According to r²SCAN + one-dimensional multiphonon theory with HSE06 coupling, a native O interstitial in monoclinic hafnium(IV) oxide (spin magnetic moments of 1 and 0 μB in charge states -1 and -2, respectively) (remark: one charge is never the lowest (negative U); the host also self-traps holes; from an extrapolated curve; other routes probably dominate; near or past the s-wave limit, so it only shows fast capture; such values missed their lab check badly, and real capture can be far faster) has a direct nonradiative multiphonon hole capture cross section at T = 300 K, initial charge state -2 of 1.8e-14 cm².